* [Ga(C2F3O2)(H2O)5]²⁺ in aqueous solution, octahedral, singlet, ligand bound by 1 carboxyl O; ligand, in any protonation state: trifluoroacetate: B3LYP-D4/C-PCM with 12 explicit outer waters Ga–O(ligand carboxyl) bond distance (mean) 2.019 Å, ⟨r(Ga–OH2)⟩ 1.996 Å, number of solute–outer water hydrogen bonds with the solute as donor 9, hydrogen-bond number NHB (donor: outer waters, acceptor: solute) 2